Ga<sub>2</sub>Al<sub>2</sub>N<sub>3</sub>As in Cm, #8, neutral Al-on-Ga antisite defect (Al<sub>Ga</sub>) (site 4 of 4), supercell size: 32 atoms
functional: r²SCAN
electronic DOS in a window of about ±0.4 eV centered on the Fermi energy: 0.040 states/eV per atom